Q: What does DFT-PBE give for Sr2TiRuO6 in I4/m?
A: The magnetic moment per atom is 0.2 μ_B/atom.

Task: estimate the DFT-PBEsol result for CrTiN₂ in R3̄m, rhombohedral.
Answer: magnetic moment per atom 0.5 μ_B/atom

Q: What does DFT (LDA) give for MgMnSeTe in Pm (+2% uniaxial strain along [001])?
A: The magnetic moment per atom is 0.0 μ_B/atom.

Task: estimate the DFT-PBE result for CrVSe₂ in C2/m, monoclinic (-1% biaxial strain in the (001) plane).
Answer: magnetic moment per atom 0.0 μ_B/atom